Computed values

We ran HSE06 ΔSCF on r²SCAN+rVV10 geometries on an F atom (in HF, which has no bond to the surface; bonded to H; donating an H bond to F) of reacted F2 (split into HF (with H from the slab, with no bond to the surface) and F (on Ge)) on H/Ge(100)-(2×1) (1 ML, one H per dimer atom) (coverage 0.78 per nm²) (remark: other products may be lower) and found that its F 1s binding energy (referenced to the vacuum level of the adsorbate-free surface, calibrated to one measured line) is 690.59 eV. When an F atom (in F4Mo; bonded to Mo; one of 2 alike) of reacted MoF6 (split into F4Mo (on Ta) and 2 × F (on Ta)) on bare θ-TaN(0001), ending in Ta (coverage 1.12 per nm²) is calculated with PBEsol ΔSCF on r²SCAN+rVV10 geometries (remark: its lab check passed, but had no case like this; the surface is metastable, as it has a lower form; other products may be lower), the EB(F 1s) (EF = 0, calibrated to one experimental line) is 684.07 eV. When an F atom (in CF2; bonded to C; one of 2 alike) of reacted CF4 (split into CF2 (on N) and 2 × F (on Si)) on bare β-Si3N4(0001) (coverage 0.67 per nm²) is calculated with HSE06 ΔSCF on r²SCAN+rVV10 geometries (remark: its lab check passed, but had no case like this; the surface is metastable, as it has a lower form; other products may be lower), the F 1s binding energy (referenced to the vacuum level of the adsorbate-free surface, calibrated to one measured line) is 693.60 eV. We ran HSE06 ΔSCF on r²SCAN+rVV10 geometries on an F atom (bonded to 2 Ti of the surface) of reacted MoF6 (split into F4MoO (with O from the slab, on O and Ti) and 2 × F (on Ti)) on bare (110) surface of rutile TiO₂ (coverage 0.87 per nm²) (remark: its lab check passed, but had no case like this; other products may be lower) and found that its F 1s binding energy (referenced to the vacuum level of the adsorbate-free surface, calibrated to one measured line) is 690.58 eV. When an F atom (bonded to Si, and to Ti of the surface; one of 2 alike) of intact adsorbed SiF2 on bare TiN(100) (coverage 0.86 per nm²) is calculated with r²SCAN ΔSCF on r²SCAN+rVV10 geometries (remark: its lab check passed, but had no case like this), the EB(F 1s) (EF = 0, calibrated to one experimental line) is 686.22 eV. When a surface F atom (bonded to 2 Hf; 3.0 Å below the adsorbate-free surface's top heavy atom) beside intact adsorbed ZrCp(NMe2)3 on F-terminated m-HfO₂(1̄11) (18.3 F nm⁻²) (coverage 0.76 per nm²) is calculated with HSE06 ΔSCF on r²SCAN+rVV10 geometries (remark: its lab check passed, but had no case like this; the surface is metastable, as it has a lower form; partly dissociated, with a bond stretched by over 18%; a bond of the surface opens), the F 1s binding energy (referenced to the vacuum level of the adsorbate-free surface, calibrated to one measured line) is 693.39 eV. We ran PBEsol ΔSCF on r²SCAN+rVV10 geometries on an F atom (bonded to 3 In of the surface) of reacted MoF6 (split into F5MoO (with O from the slab, on In) and F (on In)) on hydroxylated bixbyite In2O3(111), with 3.4 bridging OH per nm² (coverage 0.56 per nm²) (remark: its lab check passed, but had no case like this; other products may be lower) and found that its F 1s binding energy (referenced to the vacuum level of the adsorbate-free surface, calibrated to one measured line) is 689.10 eV. We ran RPBE ΔSCF on r²SCAN+rVV10 geometries on an F atom (bonded to 3 Ta of the surface; one of 5 alike) of reacted SF6 (split into FS (on Ta) and 5 × F (on Ta)) on clean (110) surface of tantalum (coverage 0.81 per nm²) (remark: its lab check passed, but had no case like this; other products may be lower) and found that its EB(F 1s) (EF = 0, calibrated to one experimental line) is 685.44 eV.